Computed values

Calculations on an O atom (bonded to 2 In, 1 Ga and 1 Zn; 2.99 Å from the defect) at an O vacancy holding two H (charge +2; as one H on metal and a hydroxyl; the missing O was bonded to 1 In, 1 Ga and 1 Zn; nearest metals Ga at 1.8 Å, In at 2.4 Å, Zn at 2.5 Å, Zn at 3.0 Å and Ga at 3.6 Å) in amorphous InGaZnO₄ (a-InGaZnO₄) with LAK on r2SCAN geometries (remark: such values missed their lab check; a learned potential made the glass) yield a ¹⁷O quadrupole coupling constant (C_Q) of -1.93 MHz.